Within transition-state theory on ωB97M-V//r²SCAN+rVV10, dichlorobis(cyclopentadienyl)hafnium adsorbed on a full inhibitor layer of acetic acid (bound by AcOH + OH* → C2H3O2* + H2O; 6.7 per nm²) on non-crystalline HfO2 with 6.7 surface OH groups per square nanometer (1.19 nm² cell, gas at 10 Pa) (remark: not checked against measurements; one patch of a glass that a learned potential made; with estimated vibrations) is found to have a log10 of the equilibrium fractional coverage by the intact molecule, ignoring reactions (250 °C) of -4.4. Within transition-state theory on r²SCAN+rVV10, tetrakis(dimethylamido)hafnium adsorbed on a full inhibitor layer of acetic acid (bound by AcOH → C2H3O* + O* + ½ H2; 3.9 per nm²), less one molecule per cell, on clean (110) facet of Mo (1.54 nm² cell, gas at 10 Pa) (remark: not checked against measurements; with estimated vibrations) is found to have a log10 of the equilibrium fractional coverage by the intact molecule, ignoring reactions (250 °C) of -1.1. Bis(tert-butylimido)bis(dimethylamido)molybdenum adsorbed on a full inhibitor layer of aniline (bound by aniline → C6H6N* + ½ H2; 2.0 per nm²), less one molecule per cell, on clean (110) facet of W (1.48 nm² cell, gas at 10 Pa) was studied in transition-state theory on r²SCAN+rVV10 (remark: not checked against measurements; with estimated vibrations), where its log10 of the equilibrium fractional coverage by the intact molecule, ignoring reactions (250 °C) equals 0.0. MoCl5 adsorbed on a full inhibitor layer of 2,2,6,6-tetramethyl-3,5-heptanedione (enol) (bound by Hthd + NH2* → C11H19O2* + NH3; 1.7 per nm²) on amorphous Si3N4 with 4.3×10¹⁴ cm⁻² NH2 and 4.3×10¹⁴ cm⁻² NH (1.16 nm² cell, gas at 10 Pa) was studied in transition-state theory on HSE06-D3(BJ)//r²SCAN+rVV10 (remark: not checked against measurements; its electronic state is in doubt; one patch of a glass that a learned potential made; the slab has a lower form; with estimated vibrations), where its log10 of the equilibrium fractional coverage by the intact molecule, ignoring reactions (400 °C) equals -8.6. Within transition-state theory on HSE06-D3(BJ)//r²SCAN+rVV10, MoO2Cl2 adsorbed on a full inhibitor layer of butanethiol (bound by BuSH + OH* → C4H9S* + H2O; 3.0 per nm²), less one molecule per cell, on hydroxylated monoclinic ZrO2(-111) with 4.5 bridging OH nm⁻² (1.33 nm² cell, gas at 10 Pa) (remark: not checked against measurements; with estimated vibrations) is found to have a log10 of the equilibrium fractional coverage by the intact molecule, ignoring reactions (400 °C) of 0.0. Within transition-state theory on rev-vdW-DF2//r²SCAN+rVV10, MoCl5 adsorbed on a full inhibitor layer of thiophene (bound by thiophene → C4H3S* + ½ H2; 3.9 per nm²), less one molecule per cell, on pristine (100) surface of TiN (1.78 nm² cell, gas at 10 Pa) (remark: not checked against measurements; its electronic state is in doubt; with estimated vibrations) is found to have a log10 of the equilibrium fractional coverage by the intact molecule, ignoring reactions (400 °C) of 0.0. Within transition-state theory on HSE06-D3(BJ)//r²SCAN+rVV10, ethanol adsorbed on model native oxide of Cu: Cu2O(100), bridging OH coverage 5.6 per nm² (1.43 nm² cell, gas at 10 Pa) (remark: not checked against measurements) is found to have a log10 of the equilibrium fractional coverage by the intact molecule, ignoring reactions (250 °C) of -5.9. Within transition-state theory on r²SCAN+rVV10, bis(cyclopentadienyl)ruthenium adsorbed on a full inhibitor layer of pyridine (bound by pyridine → pyridine*; 2.5 per nm²) on clean (0001) facet of Ru (1.57 nm² cell, gas at 10 Pa) (remark: not checked against measurements; with estimated vibrations) is found to have a log10 of the equilibrium fractional coverage by the intact molecule, ignoring reactions (250 °C) of -5.4.